According to DFT-r2SCAN, the point defect Rh_Hf in monoclinic hafnium(IV) oxide (total spin moment of 0 μB in the -3 charge state and 1 μB in the -4 charge state, with a metastable structure in the -3 charge state) (remark: a lower electronic state was found; one charge is never the lowest (negative U); the host also self-traps holes; such values missed their lab check) has a 0 K emission peak width (FWHM) for capture of a VBM hole by the -4 charge state of 0.48 eV.